Computed values

| Crystal | Case | Method | Remark | Result |
|---|---|---|---|---|
| clean Ru(0001) surface | reaction [C2H3O2]* + Hf(MeCp)2Me(OMe) → Me* + [C2H3O2]Hf(MeCp)2(OMe)* (Hf(MeCp)2Me(OMe) = methoxo(methyl)bis(methylcyclopentadienyl)hafnium) at a full inhibitor layer of acetic acid (bound by AcOH → C2H3O2* + ½ H2; 7.6 per nm²), less one molecule per cell,, 1.57 nm² supercell, gas pressure 10 Pa | transition-state theory on rev-vdW-DF2//r2SCAN+rVV10 | not checked against measurements; a higher saddle may lie on the way; an unconfirmed saddle; with estimated vibrations | log10 of the first-order rate constant for reaction of the adsorbed species, in s⁻¹, at 250 °C -12.9 |
| amorphous Si3N4 with 4.3 NH2 and 4.3 NH per nm² | reaction [C7H5O2]* + MoO2Cl2 → Cl* + [C7H5O2]MoO2Cl at a full inhibitor layer of benzoic acid (bound by PhCOOH + NH2* → C7H5O2* + NH3; 4.3 per nm²), 1.16 nm² cell, gas at 10 Pa | transition-state theory on rev-vdW-DF2//r2SCAN+rVV10 | not checked against measurements; a higher saddle may lie on the way; its edge-sharing tetrahedra may be unusually reactive; one patch of a glass that a learned potential made; the slab has a lower form; with estimated vibrations | log10 of the first-order rate constant for reaction of the adsorbed species, in s⁻¹, at 400 °C -8.0 |
| clean W(110) surface | reaction HfCp(NMe2)3 → Hf(C5H5)(NMe2)2* + NMe2* (HfCp(NMe2)3 = (cyclopentadienyl)tris(dimethylamido)hafnium) at a full inhibitor layer of ethanol (bound by EtOH → C2H5O* + ½ H2; 6.7 per nm²), less one molecule per cell,, 1.48 nm² supercell, gas pressure 10 Pa | transition-state theory on optB88-vdW//r2SCAN+rVV10 | not checked against measurements; a higher saddle may lie on the way; an unconfirmed saddle; its electronic state is in doubt; the reference layer relaxed to a lower form; with estimated vibrations | log10 of the first-order rate constant for reaction of the adsorbed species, in s⁻¹, at 250 °C -25.3 |
| methyl-terminated amorphous SiO₂ with residual OH (2.8 Si-CH₃ and 1.4 OH per nm²), a model of SiOCH | reaction O-H* + Hf(NMe2)4 → O-Hf(NMe2)3* + HNMe2 (Hf(NMe2)4 = tetrakis(dimethylamido)hafnium) at a full inhibitor layer of butylphosphonic acid (bound by BuPO3H2 + OH* → PC4H10O3* + H2O; 0.7 per nm²), 1.45 nm² supercell, gas pressure 10 Pa | transition-state theory on optB88-vdW//r2SCAN+rVV10 | not checked against measurements; from a constrained structure, not a true saddle; one patch of a glass that a learned potential made; the slab may have a lower form; the top may be a constrained point on the way into the layer; with estimated vibrations | log10 of the first-order rate constant for reaction of the adsorbed species, in s⁻¹, at 250 °C 5.3 |
| a-Al₂O₃ (7.2 OH/nm²) | reaction [C5HF6O2]* + MoCl5 → Cl* + [C5HF6O2]MoCl4* at a full inhibitor layer of hexafluoroacetylacetone (enol) (bound by Hhfac + OH* → C5HO2F6* + H2O; 2.7 per nm²), 1.11 nm² supercell, gas pressure 10 Pa | transition-state theory on rev-vdW-DF2//r2SCAN+rVV10 | not checked against measurements; from a constrained structure, not a true saddle; one patch of a glass that a learned potential made; the slab has a lower form; with estimated vibrations | log10 of the first-order rate constant for reaction of the adsorbed species, in s⁻¹, at 400 °C -17.0 |
| a-HfO₂ (6.7 OH/nm²) | reaction [C6H5N]H* + Ru(EtCp)2 → [C6H5N]Ru(EtCp)* + EtCpH (Ru(EtCp)2 = bis(ethylcyclopentadienyl)ruthenium) at a full inhibitor layer of aniline (bound by aniline + OH* → C6H6N* + H2O; 4.2 per nm²), less one molecule per cell,, 1.19 nm² supercell, gas pressure 10 Pa | transition-state theory on rev-vdW-DF2//r2SCAN+rVV10 | not checked against measurements; one patch of a glass that a learned potential made; with estimated vibrations | log10 of the first-order rate constant for reaction of the adsorbed species, in s⁻¹, at 250 °C -14.1 |